DFT results

| Crystal | Symmetry | Theory | HSE06 hybrid-functional 3D percolation barrier for fluorine vacancy hopping [eV] |
|---|---|---|---|
| NaCoF3 | Pnma | HSE06 (on a learned potential's structures, which DFT didn't relax again where its forces were small, with any size correction from that potential's own relaxations, and in HSE06's lattice) | 0.34 |